| Formula | System | Functional | Remark | Result |
|---|---|---|---|---|
| freestanding (011)-oriented ZrO2 thin film 8 cation layers thick, cut from the ferroelectric orthorhombic Pca2_1 phase | polarization along c, H2O adsorbed on both sides, 1 per side per 38 Å² surface cell | r²SCAN on r²SCAN+rVV10 geometries | not checked against measurements; includes the effect of the field from its faces' net charge; it may have no barrier to the lower form; only metastable | slab energy in excess of the bulk crystal and free H2O at 0 K, divided by the total area of both surfaces 0.917 J m-2; relative energy ΔE taking the bulk m-phase (P21/c) and isolated H2O at 0 K as zero 320.7 meV per cation |
| freestanding (001)-oriented tetragonal Hf0.5Zr0.5O2 (P42/nmc) thin film with a thickness of 4 cation layers | indexed using lattice parameters 3.6, 3.6 and 5.2 Å, Hf planes alternating with Zr planes, 2 exchange(s) of type O → 2 F per 26 Å² on each of the two surfaces | r²SCAN+rVV10 | not checked against measurements; the film left that phase as it relaxed, and what it became depends on the search | surface excess energy per unit area, averaged over the top and bottom surfaces and referenced to the crystal and free HF and H2O at 0 K -1.319 J m-2; E_form referenced to monoclinic P21/c bulk and free molecular HF and H2O at 0 K -432.9 meV per cation; substitution energy per O replaced with 2 F, relative to the clean slab, with HF as reactant and H2O as by-product (negative if exothermic) -2.401 eV; magnitude of the vacuum potential step across the slab 0.00 eV |
| a free-standing (101) film of 8 cation layers cut from polar orthorhombic (Pca21) HfO2 | polar axis c, with 5 H2O taken up on each face per 36 Å² cell | r²SCAN+rVV10 | not checked against measurements; includes the effect of the field from its faces' net charge; it may have no barrier to the lower form; only metastable | slab energy in excess of the bulk crystal and free H2O at 0 K, divided by the total area of both surfaces -0.571 J m-2; relative energy ΔE taking the bulk m-phase (P21/c) and isolated H2O at 0 K as zero -117.4 meV per cation; energy relative to the most stable structure found for this film 14 meV per cation |